Calculated properties

With MACE-MPA-0 (machine-learned potential), we obtain for TaCo3Si5 [Imm2] a Hill-averaged shear modulus GH of 62.98 GPa, a Young's modulus (Voigt–Reuss–Hill average) of 168.7 GPa, a VRH Poisson's ratio of 0.339, a polycrystalline longitudinal elastic wave velocity vl of 6.248 km s⁻¹, an isotropic aggregate VS of 3.082 km s⁻¹ and a ΘD (elastic) of 428.8 K.

Calculations on O4SnV [Pmc21, No. 26] with DFT-r2SCAN yield a net spin moment of 0.17 μB per atom.

Calculations on BeMg2Te3 [Cmc21, No. 36] with PET-OMAD-S+D3(BJ) (machine-learned potential) yield a Hill-averaged shear modulus GH of 16.57 GPa, a Young's modulus (Voigt–Reuss–Hill average) of 44.31 GPa, a VRH Poisson's ratio of 0.337, a polycrystalline longitudinal elastic wave velocity vl of 3.938 km s⁻¹, an isotropic aggregate VS of 1.952 km s⁻¹ and a ΘD (elastic) of 214.7 K.

Calculations on Ta2NbW5 [Fmmm] with HSE12s+SOC yield a near-Fermi-level density of states (DOS, window half-width ≈ 0.4 eV) of 0.459 states/eV per atom.

Calculations on Ga4AlSb5 [Cm] with LAK yield a direction-averaged hole mass mh (harmonic mean) of 0.100 mₑ.

Calculations on AlCu2Sr2 [R-3m, No. 166] (under biaxial strain of +1.2% in the (0001) plane) with DFT-PBEsol yield a theoretical bandgap energy of 0.00 eV.

Calculations on CrCu2GaO4 [P-3m1, No. 164] (FM configuration) with DFT-PBEsol yield a cell parameter a of 2.969 angstrom, a unit-cell parameter c of 11.37 angstrom, a density ρ of 5.985 g/cm3 and an average distance from each atom to its closest neighbor of 1.873 angstrom.

Calculations on Co2Ga4IrPd [R-3m, No. 166] with DFT-r2SCAN yield an average volume per atom of 13.2 A^3/atom.

Calculations on FeMnNbSc [P42/mmc, No. 131] (under biaxial strain of +4.5% in the (001) plane) with PET-OMat-S (machine-learned potential) yield an average volume per atom of 15.6 A^3/atom.

With PET-OMAD-S (machine-learned potential), we obtain for Cd2CuScTe4 [Ama2, No. 40] a K0 of 45 GPa.

With r²SCAN+D3(BJ), we obtain for HfS4Se2Ti2 [Cm, No. 8] (at 8 GPa) a longest Hf bond length in the first coordination shell of 2.598 angstrom and a volumetric strain of -13.08 %.

With PET-MAD-S 1.6 (machine-learned potential), we obtain for Mg3BN3 [P4/mmm] (-0.75% biaxial strain in the (100) plane) a strain energy of 1.203 meV per atom and a ⟨σ∥⟩ (tension positive) of -2.440 GPa.